Calculated properties

cubic H₆PdRb₂ (space group Fm-3m) by r2SCAN => lowest optical phonon at the zone centre (negative if imaginary) 76.47 cm⁻¹, mean electronic relative permittivity 2.658, long-wavelength refractive index (mean over directions) 1.630, birefringence (extraordinary less ordinary index) 0.000
rhombohedral Al₃BGaP₅ (space group R3m), on the lattice of GaAl3BAs5 by r2SCAN => lowest optical phonon at the zone centre (negative if imaginary) 71.62 cm⁻¹